Simulation summary

Formula & Symmetry & Method & Result \\
\hline
Au$_3$K$_3$P$_2$ & R$\bar{3}$m & r2SCAN+rVV10 & static dielectric constant 13.2 \\
Ga$_2$InSe$_3$ & C2/m & r2SCAN with independent particles and rev-vdW-DF2's gap & ion-clamped dielectric constant within the independent-particle approximation (IPA) 9.10; polarization-dependent absorption edge shift 0.96 eV \\
NaLi6TaO6 & R-3m & r2SCAN, of the electrons alone, at long wavelengths & real part of the refractive index 1.773; birefringence δ 0.035 \\
2H-TaLiS$_2$ & - & r²SCAN & shear modulus G 61 GPa; Young's modulus E 150 GPa \\
Tl$_3$OBr & P6$_3$/mmc & r2SCAN+rVV10 & density ρ 8.88 g/cm³; energy above the convex hull of competing phases 9 meV per atom; cohesive energy of the solid 3.06 eV/atom \\
YAgS2 & Pnma & r²SCAN & total magnetic moment per atom 0.00 μ_B/atom \\
Th(UO2)6(SO4)8 & Fm-3 & r²SCAN & calculated smallest direct gap 2.88 eV \\
PtBa$_2$Te & Fm$\bar{3}$m & r2SCAN+rVV10 & enthalpy of formation -1.28 eV/atom \\
PtSi$_2$As$_2$ & P2$_1$ & r²SCAN & density ρ 7.23 g/cm³; cohesive energy of the solid 4.48 eV/atom; electronic density of states at the Fermi level N(E$_F$) 0.141 per eV per atom \\
SnPbBr$_2$ & R$\bar{3}$m & r2SCAN+rVV10 & total magnetic moment per atom 0.00 μ_B/atom \\
SrTl2Bi & P4mm & r²SCAN & density ρ 8.91 g/cm³; cohesive energy of the solid 2.56 eV/atom; electronic density of states at the Fermi level N(E$_F$) 0.241 per eV per atom \\
CeLiNF$_2$ & Cmcm & r2SCAN+rVV10 & enthalpy of formation -2.95 eV/atom \\
Cs2AuCdSb & P63/mmc & HSE06 & calculated smallest direct gap 0.70 eV \\
Hf$_2$CrMgN$_4$ & I$\bar{4}$m2 & r²SCAN & maximum local moment m$_{max}$ 2.68 Bohr magnetons; magnetic polarization J 0.39 T; absolute spin polarisation at the Fermi level 6 %; energy change from FM to the most stable non-FM ordering 63 meV per magnetic atom \\
In$_2$TlSr & P4/mmm & r2SCAN+rVV10 & flat-surface solar absorptance 17 %; localised surface plasmon Q factor (−ε$_1$/ε$_2$) for 532 nm light 2.01; 532 nm reflectivity 82 %; T$_{vis}$ (daylight, 10 nm thick film) 28 %; difference in %R between polarizations (λ = 532 nm) 1 points; intermediate-to-maximum principal plasma frequency ratio 0.98 \\
Ti$_3$GeN$_2$ & R3m & r²SCAN & density ρ 5.82 g/cm³; energy above the convex hull of competing phases 34 meV per atom; cohesive energy of the solid 6.08 eV/atom; electronic density of states at the Fermi level N(E$_F$) 0.40 per eV per atom \\